Hf2N4Zr3 (#164) by SevenNet-0 (machine-learned potential) (remark: doubtful: the cell is unstable against strain in DFT) → shear modulus (Hill average) 60.38 GPa, Young's modulus (Hill average) 163.1 GPa, elastic constant C11 299.1 GPa, elastic constant C12 151.8 GPa, elastic constant C13 130.9 GPa, elastic constant C33 230.1 GPa
Sr2LuAsO6 (C2/m) by DFT (PBEsol) → shear modulus (Hill average) 54.43 GPa, Young's modulus (Hill average) 146.6 GPa, Poisson's ratio (Hill average) 0.346, longitudinal speed of sound in a polycrystal 5.787 km/s, transverse speed of sound in a polycrystal 2.805 km/s
MgInCu3Ag (R3m) by PET-OMAD-S (machine-learned potential) → shear modulus (Hill average) 38.84 GPa, Young's modulus (Hill average) 102.9 GPa, elastic constant C11 153.2 GPa, elastic constant C12 72.56 GPa, elastic constant C13 67.74 GPa, elastic constant C33 157.8 GPa
Al2MgSe4 (#121) by DFT (PBEsol) → shear modulus (Hill average) 17.96 GPa, Young's modulus (Hill average) 46.65 GPa, elastic constant C11 59.30 GPa, elastic constant C12 46.04 GPa, elastic constant C13 24.76 GPa
GeSi2Zr2 (#15) by PET-OMat-S (machine-learned potential) → shear modulus (Hill average) 48.26 GPa, Young's modulus (Hill average) 126.9 GPa, Poisson's ratio (Hill average) 0.315, longitudinal speed of sound in a polycrystal 5.517 km/s, transverse speed of sound in a polycrystal 2.866 km/s, elastic Debye temperature 367.2 K
AuCuGaInSe3Te (#1) by DFT (r2SCAN) → shear modulus (Hill average) 18.88 GPa, Young's modulus (Hill average) 50.38 GPa, energy of mixing from AuCuInGaTe4 and AuCuInGaSe4 in the I-4 structure 7.357 meV/atom, Poisson's ratio (Hill average) 0.335, longitudinal speed of sound in a polycrystal 3.427 km/s, transverse speed of sound in a polycrystal 1.709 km/s
CuNi2Sc3 (#123) by MACE-MPA-0 (machine-learned potential) → shear modulus (Hill average) 45.01 GPa, Young's modulus (Hill average) 117.3 GPa, elastic constant C11 162.5 GPa, elastic constant C12 66.49 GPa, elastic constant C13 66.25 GPa, elastic constant C33 172.2 GPa
SbSeZn (#31) by PET-OMat-S (machine-learned potential) (remark: doubtful: it relaxed to a cell whose proportions differ from the given one's by over 8%) → shear modulus (Hill average) 12.44 GPa, Young's modulus (Hill average) 34.43 GPa, Poisson's ratio (Hill average) 0.384, longitudinal speed of sound in a polycrystal 3.278 km/s, transverse speed of sound in a polycrystal 1.424 km/s, elastic Debye temperature 166.0 K
B2Ga2P3Sb (#160) by PET-MAD-S 1.6 (machine-learned potential) → shear modulus (Hill average) 69.58 GPa, Young's modulus (Hill average) 169.9 GPa, elastic constant C11 202.1 GPa, elastic constant C12 55.67 GPa, elastic constant C13 39.73 GPa, elastic constant C33 240.1 GPa
Ag2BaS2 (#141) by DFT (PBEsol) → shear modulus (Hill average) 13.64 GPa, Young's modulus (Hill average) 36.69 GPa, elastic constant C11 66.48 GPa, elastic constant C12 10.93 GPa, elastic constant C13 27.18 GPa
FeO6OsSr (#149) by DFT (PBEsol) (remark: doubtful) → shear modulus (Hill average) 44.18 GPa, Young's modulus (Hill average) 116.6 GPa, highest zone-centre vibration of the computed cell 692.0 cm⁻¹, largest spin moment on one atom 1.304 μB, energy of mixing from SrOs2O6 and SrFe2O6 in the P-31m structure -77.84 meV/atom, Poisson's ratio (Hill average) 0.320
Pt2Pd2Co3Ni (C2/m) by PET-OMat-S (machine-learned potential) → shear modulus (Hill average) 88.20 GPa, Young's modulus (Hill average) 222.8 GPa, highest zone-centre vibration of the computed cell 247.0 cm⁻¹, Poisson's ratio (Hill average) 0.263, longitudinal speed of sound in a polycrystal 4.579 km/s, transverse speed of sound in a polycrystal 2.597 km/s